Computed values

GeSbTe3 [R-3] was studied in vdW-DF-cx, where its E_exf equals 22.3 meV Å⁻².
Zn4La3Ge4 [Immm, no. 71] was studied in r2SCAN meta-GGA, where its compression modulus equals 80 GPa.
AlZn2NaS4 [I-42m, no. 121] was studied in HSE06 hybrid DFT, where its theoretical VBM–CBM gap equals 3.65 eV.
The (10-13) surface of EuYSi4N7 [P63mc] was studied in r2SCAN meta-GGA (remark: may be polar), where its surface energy σ equals 2.00 J m⁻².